Simulation summary

Formula & Space group & System & Method & Remark & Result \\
\hline
LaFe$_2$SiP & I4mm, No. 107 & - & SevenNet-l3i5 (machine-learned potential) & without LO-TO splitting & maximum zone-center phonon frequency (no LO-TO splitting) 406 cm-1 \\
HfAuAgZn & F-43m, No. 216 & - & optB86b-vdW & - & formation energy from the elements -0.28 eV per atom \\
SrCuAgPbSSe$_3$ & P1, No. 1 & - & PBEsol & - & bulk modulus 37 GPa \\
In$_2$C$_3$N$_6$ & C2/m, No. 12 & +1.5% uniaxial strain along [100] & r²SCAN & - & cell volume per atom 11.6 Å3/atom \\